[r2SCAN] 4H-SiC [P63mc], interstitial Au, in its lowest form at each charge (remark: not checked against measurements): ΔV_rel (q = +2, E_F = E_V) = 17.8 Å3, relaxation volume (charge state +2, electron reservoir at the CBM) = 18.5 Å3, change in formation energy per unit tensile biaxial strain in the (001) plane for charge state +2 with the Fermi level at the valence band maximum = -498 meV/%, strain sensitivity of the defect formation energy under [100] uniaxial tensile stress, signed minimum over orientations (q = +2, Fermi level at VBM) = -220 meV/%, maximum strain derivative of the defect formation energy over orientations, uniaxial tension along [100], charge state +2, Fermi level at the VBM = -189 meV/%
[HSE06] alpha-Al2O3 [R-3c], interstitial Al, in its lowest form at each charge (remark: not checked against measurements): ΔV_rel (q = +1, E_F = E_V) = 21.5 Å3, relaxation volume (charge state +1, electron reservoir at the CBM) = 29.7 Å3, change in formation energy per unit tensile biaxial strain in the (001) plane for charge state +1 with the Fermi level at the valence band maximum = -370 meV/%, strain derivative of the defect formation energy under uniaxial tension along [100], charge state +1, Fermi level at the VBM = -130 meV/%
[HSE06] zinc-blende ZnS [F-43m], Cl on S's site next to interstitial H, in its lowest form at each charge (remark: not checked against measurements): relaxation volume ΔV_rel of the 0 charge state = 9.1 Å3, lowest (most negative or least positive) strain derivative of the formation energy among defect orientations, (001) biaxial tension, q = 0 = -59 meV/%, biaxial strain coefficient of the defect formation energy ((001) plane, tensile positive), highest value over all orientations, charge state 0 = 12 meV/%, minimum ∂E_form/∂ε over orientations, uniaxial tension along [110] with lateral relaxation, charge state 0 = -30 meV/%, rate of change of the formation energy with uniaxial-stress tensile strain along [110], q = 0, highest value over orientations = 38 meV/%
[RPBE] Ir (iridium), Ge_Ir (remark: the same calculation in PBEsol missed its lab check): trace of the relaxation volume tensor = 0.5 Å3, rate of change of formation energy with (111) in-plane biaxial tensile strain = -17 meV/%, strain coefficient of the formation energy for uniaxial stress along [100], tension positive = -5 meV/%
[RPBE] Ni [Fm-3m], interstitial O, in the lowest form on its migration path (remark: a rival form or path lies close; this method missed its lab check): trace of the relaxation volume tensor = 13.0 Å3
[HSE06] Ge (germanium), N_Ge-Oᵢ, in its lowest form at each charge: relaxation volume ΔV_rel of the 0 charge state = -5.8 Å3, lowest (most negative or least positive) strain derivative of the formation energy among defect orientations, (001) biaxial tension, q = 0 = 27 meV/%, biaxial strain coefficient of the defect formation energy ((001) plane, tensile positive), highest value over all orientations, charge state 0 = 50 meV/%, minimum ∂E_form/∂ε over orientations, uniaxial tension along [110] with lateral relaxation, charge state 0 = -80 meV/%, rate of change of the formation energy with uniaxial-stress tensile strain along [110], q = 0, highest value over orientations = 106 meV/%
[DD-r2SCAN] monoclinic gallium(III) oxide, Pd_Ga, in its lowest form at each charge (remark: not checked against measurements): ΔV_rel (q = -1, E_F = E_V) = 9.0 Å3, relaxation volume (charge state -1, electron reservoir at the CBM) = 1.8 Å3
[RPBE] C54 titanium disilicide, Ni_Ti-V_Ti, in the lowest form on its migration path (remark: not checked against measurements): trace of the relaxation volume tensor = -9.5 Å3
[r2SCAN (VASP)] Ru (ruthenium metal) [Fm3̄m, #225], Li_Ru at the (111) intrinsic stacking fault: relaxation volume at a bulk-like site far from the fault plane = -0.4 Å3
[RPBE] Nb (niobium metal), Oᵢ, in the lowest form on its migration path (remark: the same calculation in PBEsol missed its lab check): trace of the relaxation volume tensor = 7.8 Å3
[r2SCAN] CaSi (calcium monosilicide) [Cmcm, #63], Si substituting for Ca in an off-center position: relaxation volume V_rel calculated with a supercell of 192 lattice sites = -2.0 Å3, d_min(defect–Si) = 2.50 Å, off-center displacement of the Si defect atom = 0.99 Å, QTAIM charge of the Si defect atom = -0.47 e
[HSE06] zinc blende SiGe, Wᵢ, an ordered alloy, in its lowest form at each charge (remark: not checked against measurements): ΔV_rel (q = +1, E_F = E_V) = 6.8 Å3, relaxation volume (charge state +1, electron reservoir at the CBM) = 4.0 Å3, change in formation energy per unit tensile biaxial strain in the (001) plane for charge state +1 with the Fermi level at the valence band maximum = -47 meV/%, strain sensitivity of the defect formation energy under [110] uniaxial tensile stress, signed minimum over orientations (q = +1, Fermi level at VBM) = -25 meV/%, maximum strain derivative of the defect formation energy over orientations, uniaxial tension along [110], charge state +1, Fermi level at the VBM = -20 meV/%
[r2SCAN] CuAl₂ (copper dialuminide) [I4/mcm, #140], Sb_Cu: relaxation volume V_rel calculated with a supercell of 192 lattice sites = 22.9 Å3, d_min(defect–Cu) = 2.49 Å
[HSE06] bixbyite yttria, Al_Y, in its lowest form at each charge (remark: not checked against measurements): ΔV_rel (q = -1, E_F = E_V) = -9.6 Å3, relaxation volume (charge state -1, electron reservoir at the CBM) = -14.2 Å3
[HSE06] anatase titania [I4₁/amd, #141], Zrᵢ, in the lowest form on its migration path (remark: not checked against measurements): ΔV_rel (q = +4, E_F = E_V) = 26.3 Å3, relaxation volume (charge state +4, electron reservoir at the CBM) = 25.4 Å3
[DD-r2SCAN] bixbyite In2O3 [Ia-3], W on In's site next to a vacancy of In, in its lowest form at each charge (remark: not checked against measurements): relaxation volume ΔV_rel of the 0 charge state = 0.0 Å3, lowest (most negative or least positive) strain derivative of the formation energy among defect orientations, (001) biaxial tension, q = 0 = -41 meV/%, biaxial strain coefficient of the defect formation energy ((001) plane, tensile positive), highest value over all orientations, charge state 0 = 21 meV/%, minimum ∂E_form/∂ε over orientations, uniaxial tension along [110] with lateral relaxation, charge state 0 = -21 meV/%, rate of change of the formation energy with uniaxial-stress tensile strain along [110], q = 0, highest value over orientations = 34 meV/%
[r2SCAN] zinc blende boron nitride, N_B, in its lowest form at each charge (remark: not checked against measurements): ΔV_rel (q = +1, E_F = E_V) = 1.6 Å3, relaxation volume (charge state +1, electron reservoir at the CBM) = 2.1 Å3, change in formation energy per unit tensile biaxial strain in the (001) plane for charge state +1 with the Fermi level at the valence band maximum = -62 meV/%, strain sensitivity of the defect formation energy under [110] uniaxial tensile stress, signed minimum over orientations (q = +1, Fermi level at VBM) = -106 meV/%, maximum strain derivative of the defect formation energy over orientations, uniaxial tension along [110], charge state +1, Fermi level at the VBM = 44 meV/%
[RPBE] bcc Fe [Im-3m], Cu on Fe's site (remark: this method missed its lab check): trace of the relaxation volume tensor = 3.4 Å3, rate of change of formation energy with (110) in-plane biaxial tensile strain = -42 meV/%, strain coefficient of the formation energy for uniaxial stress along [100], tension positive = -11 meV/%
[HSE06] InP (indium(III) phosphide), Ti_In, in its lowest form at each charge: ΔV_rel (q = +1, E_F = E_V) = -6.5 Å3, relaxation volume (charge state +1, electron reservoir at the CBM) = 7.6 Å3, change in formation energy per unit tensile biaxial strain in the (001) plane for charge state +1 with the Fermi level at the valence band maximum = 26 meV/%, strain derivative of the defect formation energy under uniaxial tension along [110], charge state +1, Fermi level at the VBM = 13 meV/%
[r2SCAN] GaSb (gallium antimonide), Oᵢ, in the lowest form on its migration path (remark: not checked against measurements): relaxation volume ΔV_rel of the 0 charge state = 14.5 Å3
[DD-r2SCAN] m-zirconium dioxide, Fe_Zr, in its lowest form at each charge (remark: not checked against measurements): ΔV_rel (q = -2, E_F = E_V) = 3.7 Å3, relaxation volume (charge state -2, electron reservoir at the CBM) = 3.1 Å3
[r2SCAN] Al₅W intermetallic [P6₃22, #182], Cl substituting for Al in an off-center position, the 6g Al site: relaxation volume V_rel calculated with a supercell of 216 lattice sites = 8.2 Å3, d_min(defect–Al) = 2.30 Å, off-center displacement of the Cl defect atom = 0.77 Å
[HSE06] MgO [Fm-3m], Tc on Mg's site, in its lowest form at each charge (remark: not checked against measurements): ΔV_rel (q = +1, E_F = E_V) = 2.8 Å3, relaxation volume (charge state +1, electron reservoir at the CBM) = 13.2 Å3
[r2SCAN] AlAs (aluminum arsenide), V_As, in its lowest form at each charge (remark: not checked against measurements): ΔV_rel (q = +1, E_F = E_V) = -10.9 Å3, relaxation volume (charge state +1, electron reservoir at the CBM) = -14.1 Å3, change in formation energy per unit tensile biaxial strain in the (001) plane for charge state +1 with the Fermi level at the valence band maximum = 54 meV/%, strain derivative of the defect formation energy under uniaxial tension along [110], charge state +1, Fermi level at the VBM = 27 meV/%